Computed values

anatase TiO2 with 1 Sn for Ti in 8 formula units, (001) film at +2% biaxial strain, space group P2, the ideal anatase cell's axes a ≤ b by r2SCAN+rVV10 (remark: not checked against measurements) => cell parameter a 3.868 angstrom, b lattice parameter 3.868 angstrom, length of lattice vector c 9.449 angstrom, volume per formula unit 35.35 Å3, maximum deviation from 90° of the angles between lattice vectors 0.1 deg
gas-phase dissociative electron attachment e⁻ + In(NHMe)3 → In(NHMe)2 + NHMe⁻ by r2SCAN-D4//ωB97X-D3(BJ) (remark: not checked against measurements) => 0 K thermochemical limit for the reaction 2.04 eV
Si(001)-2×1 surface without adsorbates, band of the bend of SiH bonded to C and two Si (mixed with the skeletal bend at C bonded to four Si; antisymmetric Si-C stretch of C bonded to four Si; the lower in wavenumber of 2 such; 2 modes per cell) at the reacting site after the step SiH2Cl2(g) → SiHCl2* + H* (at the two atoms of one dimer (bare Si and bare C)), slab model with a cell area of 2.4 nm² by GGA-PBEsol (remark: not checked against measurements; the product may have lower forms; less sure, as it couples to atoms that were held) => IR intensity per cell with the field normal to the surface 0.0 km/mol
gaseous SiPh(OMe)2, name: dimethoxo(phenyl)silicon by B2GP-PLYP-D3(BJ)//ωB97X-D3(BJ) (remark: not checked against measurements) => ionization energy without geometry relaxation 7.03 eV, AIE 5.59 eV, vertical first electron affinity 0.64 eV, EA (adiabatic) 1.38 eV, vertical detachment energy (VDE) of the anion 2.12 eV
amorphous SiO2 with 4.1 OH per nm², C atom (in C7H11HfN; bonded to H, 2 C and Hf; one of 5 alike) of the adsorbed product of the step O-H* + O-Hf(C5H5)(NMe2)2* → (O)2Hf(C5H5)(NMe2)* + HNMe2 (earlier: HfCp(NMe2)3 binds at O-H and loses NMe2 as HNMe2), coverage 0.69 per nm² by HSE06 ΔSCF on r2SCAN+rVV10 geometries (remark: not checked against measurements; one small patch, and a learned potential made the glass; the surface is metastable, as it has a lower form; the product may have lower forms) => C 1s core-level shift with respect to C bound to H, 2 C and Hf in gas-phase CpHf(NMe2)3 0.83 eV
amorphous multicomponent oxide with In, Ga and Zn cations in a mole ratio of 4:2:3, In atom (neighbours O at 2.10, 2.11, 2.16, 2.16 and 2.20 Å; nearest metal In at 3.02 Å; 2.45 Å from the defect) at an O vacancy (charge +1; the missing O was bonded to 3 In and 1 Zn; nearest metals Zn at 2.0 Å, In at 2.1 Å, In at 2.5 Å, In at 3.0 Å and Zn at 3.6 Å) by r²SCAN (remark: a learned potential made the glass; it may ionize in a larger cell; this form is never the stable one in HSE06) => l = 0 component of the spin population in the atom's PAW augmentation sphere 0.006 electrons, atomic p spin population (PAW sphere) 0.003 electrons, atomic d spin population ρ$_{d}$ within the PAW radius 0.002 electrons
the gas-phase ion-pair formation e⁻ + B(NMe2) → B⁺ + NMe2⁻ + e⁻ by PBE0-D3(BJ)//ωB97X-D3(BJ) (remark: not checked against measurements) => 0 K thermochemical limit for the reaction 13.35 eV
gas-phase electron-impact dissociative ionization W(CO)$_{5}$(N$_{2}$) + e⁻ → CO⁺ + W(CO)$_{4}$(N$_{2}$) + 2e⁻ by B2GP-PLYP-D3(BJ)//ωB97X-D3(BJ) (remark: not checked against measurements) => 0 K thermochemical limit for the reaction 16.03 eV
clean α-Al$_{2}$O$_{3}$(0001) surface, reaction Al* + 3 CH3OH(g) → Al vacancy holding 3 H + Al(OCH3)3(g) at a top Al atom (originally bonded to 3 O), in-plane supercell area: 1.37 nm2 by RPBE//r2SCAN+rVV10 (remark: r2SCAN+rVV10 missed its lab check on which materials etch) => ΔE$_{rxn}$ per atom removed (overall reaction) -0.19 eV
polar orthorhombic (Pca21) ZrO2 with Fe on 12.5% of the cation sites and compensating vacancies on 3.12% of the O sites, stress-free, one quasi-random Zr28Fe4O62 cell, single domain, axis 1 the long one and 3 along the polarization as counted from fluorite by LDA (remark: not checked against measurements; the gap is narrow, which makes responses unsure) => elastic stiffness C$_{44}$ 64 GPa, elastic stiffness C$_{55}$ 55 GPa, elastic stiffness C$_{66}$ 82 GPa
wurtzite AlN (P63mc), Ge on Al's site, charge 0, spin 1/2, about Cs symmetry, nucleus: Al with 4 N at 1.86 to 1.90 Å, 3.17 Å from the atom with the most spin, mean of 2 alike by DD-PBE0 on HSE06 geometries (remark: this charge is never the stable one) => aluminum-27 nuclear quadrupole coupling eQV_zz/h 2.05 MHz, site spin magnetisation (Voronoi-cell integration) 0.009 electrons
Mo/Pd(100) (single adatom) by transition-state theory on RPBE with PBEsol's prefactor (remark: the same calculation in r2SCAN+rVV10 missed its lab check on barriers; the adatom is metastable, as it's lower once it enters or rearranges the surface; the program warned about an electronic state; functionals disagree on its spin; the slab's magnetism may be an artefact; the prefactor is assumed, and may be tenfold off; only a scale, as the barrier is under 3 kT) => rate per path of the adatom exchange mechanism with a surface-layer atom at 25 °C 1.6e+12 s⁻¹, rate per path of the adatom exchange mechanism with a surface-layer atom at 100 °C 2e+12 s⁻¹, rate per path of the adatom exchange mechanism with a surface-layer atom at 250 °C 2.7e+12 s⁻¹, rate per path of the adatom exchange mechanism with a surface-layer atom at 400 °C 3.1e+12 s⁻¹
isolated neutral Fe–In diatomic system, lowest electronic state found, head-on collision, vs. center-of-mass energy by scalar-relativistic MP2 (remark: not checked against measurements; less sure, as one determinant describes the pair poorly) => apsis of the collision at 10 eV 1.624 angstrom
monoclinic ZrO2 (P21/c), Si on Zr's site next to interstitial H, charge +1, C1 symmetry, local vibrational mode: the 2nd highest of 6, a bend or wag of H across its bond to O by r²SCAN => fractional contribution of the defect's hydrogen atom to the kinetic energy of the mode 0.94, fraction of the mode's kinetic energy on one O atom 0.99 Å from the defect H atom 0.03
Cu$_{2}$O(100) with bridging OH at an areal density of 5.6/nm², standing in for copper's native oxide, dicarbonyl(methylcyclopentadienyl)(nitrosyl)molybdenum adsorbed, 1.43 nm² periodic slab model by transition-state theory on HSE06-D3(BJ)//r2SCAN+rVV10 (remark: not checked against measurements) => Arrhenius E$_{a}$ for molecular desorption at 250 °C 0.92 eV, log10 of the first-order rate constant for molecular desorption in s⁻¹ at 150 °C 7.0, log10 of the first-order rate constant for molecular desorption in s⁻¹ at 250 °C 9.1, log10 of the first-order rate constant for molecular desorption in s⁻¹ at 350 °C 10.5, log10 of the first-order rate constant for molecular desorption in s⁻¹ at 450 °C 11.5
porous organosilicate glass (SiCOH) with two methyl groups to three Si (modelled as Si27C18O45H54), reaction Si-O + NH3 → Si-NH2 + H-O of one molecule with one Si-O bond, at one 1.64 Å bond picked for a low transition state, with the attacked Si bonded to 3 O and 1 C, and the leaving O to 2 Si at an angle of 128° to the bond by transition-state theory on r2SCAN+rVV10 (remark: not checked against measurements; the glass is a bond-switching model; may be several orders of magnitude too high; no tunnelling or back reaction) => log10 of the reaction rate constant k in s⁻¹ at 25 °C, starting from the molecular precursor state beside the bond -7.1, log10 of the reaction rate per bond in s⁻¹ at 25 °C, in equilibrium with the gas at 1 bar -12.1
thermally activated atomic layer deposition of TiSi$_{2}$ on (111)-oriented, silicon-terminated C54-TiSi$_{2}$ via consecutive TiBr$_{4}$, Si$_{2}$Cl$_{6}$ and H$_{2}$ exposures, doses: 10 Pa for 2 s then 100 Pa for 10 s then 100 Pa for 10 s, with 5 s purges by a mean-field microkinetic model on RPBE//rev-vdW-DF2 (worse than guessing on published processes) (remark: this model missed its lab check; saturation is unsure, as dense layers rebuild the surface; no growth of TiSi2; that may be false, as this functional puts deposition too far uphill) => net Si deposition per ALD cycle at 100 °C 0.00 atoms/nm², net Ti deposition per ALD cycle at 100 °C 0.00 atoms/nm², net Si deposition per ALD cycle at 200 °C 0.00 atoms/nm², net Ti deposition per ALD cycle at 200 °C 0.00 atoms/nm², net Si deposition per ALD cycle at 300 °C 0.00 atoms/nm², net Ti deposition per ALD cycle at 300 °C 0.00 atoms/nm²
clean (-111)-oriented monoclinic HfO$_{2}$ surface, C atom (bonded to 3 H and N; C-N 1.45 Å; one of 7 alike) of intact adsorbed Hf(NMe2)4, adsorption density 0.76 nm⁻² by r2SCAN+rVV10 => shortest C-H bond distance 1.09 angstrom, maximum bond distance r$_{max}$(C–H) 1.10 angstrom, vertical distance above the highest heavy atom of the adsorbate-free surface 4.1 angstrom
clean (10-10) facet of Ru, reaction MoO2Cl2 → MoOCl2* + O*, 0.92 nm² periodic slab model by rev-vdW-DF2//r2SCAN+rVV10 (remark: not checked against measurements; its electronic state is in doubt; r2SCAN+rVV10's magnetism here may be an artefact) => reaction energy with the products still adsorbed and the surface annealed, referenced to the separated reactants -3.96 eV
the reaction HCHO* → HCO* + H* on Pt(111) by RPBE//rev-vdW-DF2 (remark: not checked against measurements) => Δ$_{r}$E for separately adsorbed species -0.94 eV
zinc-blende GaP (F-43m), Si on Ga's site next to interstitial H, in its lowest form at each charge by r²SCAN (remark: not checked against measurements) => relaxation volume ΔV$_{rel}$ of the 0 charge state -1.5 Å3, dE_f/dε for biaxial strain in the (001) plane, tension positive, q = 0 9 meV/%, dE_f/dε for uniaxial stress ∥ [110] (ε > 0 in tension, q = 0, min. over orientations) -4 meV/%, dE_f/dε for uniaxial stress ∥ [110] (ε > 0 in tension, q = 0, max. over orientations) 13 meV/%
AlH⁺ + Br + 2e⁻ channel in electron ionization of gaseous AlHBr by PBE0-D3(BJ)//ωB97X-D3(BJ) (remark: not checked against measurements) => 0 K thermochemical limit for the reaction 11.25 eV
beta-gallium(III) oxide (C2/m, #12), $\mathrm{Cr_{i}}$ by r²SCAN => Bader charge of the Cr atom in charge state +4 2.08 e, Bader charge of the Cr atom in charge state +3 1.84 e, Bader charge of the Cr atom in charge state +1 1.04 e, Bader charge of the Cr atom in charge state 0 1.09 e
α-AlF$_{3}$(01-12) with a single AlF$_{3}$ ad-unit, ligand transfer F* + Si(CH3)4 → CH3* + SiF(CH3)3, which hands CH3 to the added Al atom (originally bonded to 5 F), in-plane supercell area: 1.92 nm2 by r2SCAN+rVV10 (remark: not checked against measurements) => E$_{ads}$ before reaction (negative = bound) -0.92 eV, energy of the adsorbed products relative to the separated reactants, before desorption -1.01 eV, energy change of reaction at infinite separation of reactants and products, using the lowest-energy form of the surface found 0.17 eV
the gas-phase oxidative addition Co(CO)3 + SiH2Cl2 → Co(SiH2Cl)Cl(CO)3 by PBE0-D3(BJ)//ωB97X-D3(BJ) (remark: the same calculation in ωB97M-V missed its lab check on transition metals' reaction enthalpies) => ΔH$_{r}$(T = 298 K) -34.2 kJ mol⁻¹
TiN(100) (clean surface), reaction Ru(chd)(CO)3 → Ru(chd)(CO)2* + CO* (Ru(chd)(CO)3 = tricarbonyl(1,3-cyclohexadiene)ruthenium) at a full inhibitor layer of butylphosphonic acid (bound by BuPO3H2 → PC4H10O3* + ½ H2; 5.6 per nm²), 1.78 nm² periodic slab model by r2SCAN+rVV10 (remark: not checked against measurements; a surface atom is drawn up, over an unknown barrier; from a constrained structure, not a true saddle; its electronic state is in doubt) => apparent activation energy relative to the separated reactants 8.39 eV, activation barrier relative to the adsorbed state 8.75 eV, inhibitor-induced shift in transition-state energy (inhibited minus uninhibited surface, each at its best site) 9.31 eV
gas-phase reaction [BCl2(NH2)]2 → 2 BCl2(NH2) by a collision-limit estimate on r2SCAN-D4//PBE0-D3(BJ) (remark: not checked against measurements; at the collision or kT/h limit) => upper-limit estimate of log10(k$_{∞}$ / s⁻¹) at T = 200 °C 13.0
Si(SiH$_{3}$)$_{3}$-Cl + H2O (aqueous Si-Cl cleavage assisted by NH$_{3}$, cluster model of halogen-etched Si), 3 additional explicit water molecules, 1 M etchant, associative mechanism by ωB97M-V/SMD//B3LYP-D4 (remark: this method missed its lab check; no saddle was found, so a constrained structure stands in for it) => activation free energy from the separated reactants to the first transition state (Si–O bond formation) at 25 °C 29.4 kJ mol⁻¹
surface dissociation step SiF$_{3}$I* + * → SiF$_{2}$I* + F* on Co/Si-terminated CoSi(100) by rev-vdW-DF2 (remark: this method missed its lab check; the path may rise further; only an estimate, as no saddle converged) => E$_{TS}$ − E$_{IS}$, with the adsorbed reactant as initial state 0.71 eV, transition-state energy referenced to the vapor-phase reactant -0.03 eV
Cr-doped wurtzite AlN with Cr on 4.17% of cation sites, 0 GPa, Al$_{46}$Cr$_{2}$N$_{48}$ quasirandom supercell, single configuration, one polar domain by HSE06 (remark: not checked against measurements) => elastic stiffness C$_{11}$ 375 GPa, elastic stiffness C$_{12}$ 165 GPa, elastic stiffness C$_{13}$ 116 GPa, elastic stiffness C$_{33}$ 356 GPa, elastic stiffness C$_{44}$ 119 GPa
gas-phase reaction Al(N(CH3)2)(CH3)2 → Al(CH3)2 + N(CH3)2 by a collision-limit estimate on r2SCAN-D4//PBE0-D3(BJ) with Lindemann falloff (remark: not checked against measurements) => log10 of the upper-bound rate coefficient in s⁻¹ (300 °C, 100 Pa N$_{2}$ buffer gas) -14.0
reaction Mo(CH2CHCH2)Cp(CO)2(g) + 3 H2(g) → Mo(s) + 4 C2H4(g) + 2 CO(g) by RPBE//rev-vdW-DF2 (remark: this method missed its lab check, putting depositions too far uphill) => reaction energy without zero-point or thermal corrections 1.42 eV, ΔG$_{rxn}$ (200 °C, each gas at 1 bar) -0.33 eV, ΔG$_{rxn}$ (300 °C, each gas at 1 bar) -0.74 eV, ΔG$_{rxn}$ (400 °C, each gas at 1 bar) -1.14 eV